DFT results

Sr<sub>6</sub>HoSc(BO<sub>3</sub>)<sub>6</sub> (R-3) by r2SCAN -> V/N 12.5 Å³/atom
strontium cadmium hafnium oxide (SrCdHf<sub>7</sub>O<sub>16</sub>) (R3) by r2SCAN -> shear modulus of elasticity 90 GPa, Young's modulus of elasticity 233 GPa
MgCd2ZnSe4 (I-4) by r2SCAN+rVV10 -> V/N 26.2 Å³/atom
strontium hafnium oxide (Sr<sub>3</sub>Hf<sub>2</sub>O<sub>7</sub>) (Pbcn) by HSE06 -> calculated band-gap energy 5.85 eV
Zr<sub>2</sub>GeAs<sub>3</sub> (P-4m2) by r2SCAN -> density ρ 6.97 g/cc, decomposition energy ΔE<sub>d</sub> (compound minus competing phases) 29 meV atom⁻¹, atomisation energy per atom 4.87 eV per atom, total DOS at the Fermi energy 0.30 per eV per atom
AgAlSiSe4 (I-4), (100) surface by r2SCAN+rVV10 -> surface energy γ 0.76 J/m2
platinum thallium silicide (Pt<sub>5</sub>TlSi) (P4/mmm) by r2SCAN -> shear modulus of elasticity 61 GPa, Young's modulus of elasticity 166 GPa
gadolinium aluminate perovskite, (0 0 1) slab by r2SCAN -> surface energy γ 1.75 J/m2
Hg<sub>2</sub>Ge<sub>2</sub>As<sub>3</sub>P (C2), (1 0 0) slab by r2SCAN+rVV10 -> surface energy γ 0.69 J/m2
ordered Hf<sub>0.5</sub>Ti<sub>1.5</sub>N (Amm2) by r2SCAN -> V/N 13.1 Å³/atom
Y-Zr compound YZr<sub>5</sub> (P-62m) by r2SCAN -> net spin moment 0.00 Bohr magnetons per atom
Sb5Se5S2 (P1) by r2SCAN -> net spin moment 0.00 Bohr magnetons per atom
GdBr2Cl (No. 12) by r2SCAN+rVV10 -> V/N 34.2 Å³/atom
NaTaN2 (P2/c) by HSE06 -> calculated direct gap E<sub>g</sub>^dir 2.57 eV, calculated electronic band gap E<sub>g</sub> with SOC included 2.32 eV
Ce<sub>3</sub>As<sub>2</sub>S (Immm) by r2SCAN -> V/N 27.2 Å³/atom
shortite Na<sub>2</sub>Ca<sub>2</sub>(CO<sub>3</sub>)<sub>3</sub> by r2SCAN+rVV10 -> density ρ 2.68 g/cc, decomposition energy ΔE<sub>d</sub> (compound minus competing phases) -10 meV atom⁻¹, atomisation energy per atom 5.74 eV per atom; vs experiment: density = 2.6 g/cm³ (shortite, printed as specific gravity)
Al<sub>2</sub>SiSe (I-42d) by r2SCAN -> shear modulus of elasticity 36 GPa, Young's modulus of elasticity 91 GPa
BaLa<sub>8</sub>CoSi<sub>6</sub>O<sub>26</sub> (P3), Pd interstitial defect (Pd<sub>i</sub>) by r2SCAN+U -> binding energy of a single interstitial Pd atom -1.66 eV, effective volume of one added palladium atom 13.0 Å3, Δμ<sub>tot</sub> of the cell upon incorporation of a single Pd atom 0.00 Bohr magnetons
Ba2SeS (R-3m) by r2SCAN+rVV10 -> density ρ 4.67 g/cc, decomposition energy ΔE<sub>d</sub> (compound minus competing phases) 4 meV atom⁻¹, atomisation energy per atom 4.98 eV per atom
CdGa<sub>4</sub>As<sub>4</sub>S (R3m) by HSE06 -> calculated direct gap E<sub>g</sub>^dir 1.23 eV, calculated electronic band gap E<sub>g</sub> with SOC included 1.12 eV
CeInSb2 (C2221) by r2SCAN+rVV10 (remark: the magnetic order is undecided) -> net spin moment 0.23 Bohr magnetons per atom
La<sub>4</sub>Ti<sub>5</sub>Si<sub>4</sub>O<sub>22</sub> (C2/m) by r2SCANh -> maximum local moment m<sub>max</sub> 0.69 Bohr magnetons, magnetization 0.06 T
tantalum chromium nitride (Ta<sub>3</sub>Cr<sub>3</sub>N) (Fd-3m), compare: mixture by RPBE against the same mixture relaxed again -> RPBE energy relative to the mixture of competing phases -58 meV atom⁻¹
IrSbSe4 (C2/m) by r2SCAN+rVV10 -> B<sub>0</sub> 40 GPa